First-principles data

- Be2SeTe (I-42d), +1.5% biaxial strain in the (100) plane: r²SCAN lowest optical phonon frequency at Γ (imaginary shown as negative) 116.0 cm^-1, mean clamped-ion dielectric constant 6.296, direction-averaged n(0) 2.509
- MgZrN₂ (R3̄m), -1% biaxial strain in the (0001) plane: GGA-PBEsol strain-induced change in total energy 3.830 meV atom⁻¹, average of the two in-plane principal stresses (tension taken as positive) -5.275 GPa
- ZnAl₂SnSb₄ (I4̄2m): GGA-PBEsol volume per atom 30.1 A^3/atom
- ordered In₀.₂₅Ga₀.₇₅P₀.₇₅As₀.₂₅ (R3m), -1.5% biaxial strain in the (0001) plane: GFN1-xTB (tight binding) strain-induced change in total energy 4.536 meV atom⁻¹, average of the two in-plane principal stresses (tension taken as positive) -2.112 GPa
- VB₂ (R3̄m): PET-OMAD-S (machine-learned potential) (remark: without LO-TO splitting) highest Γ-point phonon frequency 1025 cm^-1
- ScBa₂TaO₆ (Amm2): GGA-PBEsol formation enthalpy -3.27 eV per atom
- Nb8Ag (I4/mmm), +1% biaxial strain in the (001) plane, other dimensions held: PET-OMat-S (machine-learned potential) strain-induced change in total energy 3.888 meV atom⁻¹, average of the two in-plane principal stresses (tension taken as positive) 3.325 GPa
- V₃S₂ (I4/mmm): HSE06+D3(BJ) (remark: doubtful: it relaxed to a cell whose proportions differ from the given one's by over 8%) density of states N(E) averaged over approximately E_F ± 0.2 eV 0.389 states/eV per atom, Hill shear modulus 112.8 GPa, Hill-averaged Young's modulus 267.6 GPa, elastic constant C11 417.4 GPa, elastic constant C12 104.4 GPa, elastic constant C13 48.04 GPa
- PbGe₈Si₃ (P3m1): GFN1-xTB (tight binding) Hill shear modulus 23.33 GPa, Hill-averaged Young's modulus 62.47 GPa, elastic constant C11 95.29 GPa, elastic constant C12 50.70 GPa, elastic constant C13 43.77 GPa, elastic constant C33 114.8 GPa
- P₂OS₂ (Cmc2₁): r2SCAN+D3(BJ) electron effective mass 0.38 mₑ
- W₂Ni (Cmmm): GGA-PBEsol lowest optical phonon frequency at Γ (imaginary shown as negative) 117.3 cm^-1
- P₂Se₃ (P3̄m1): DFT-LDA bulk modulus B 48 GPa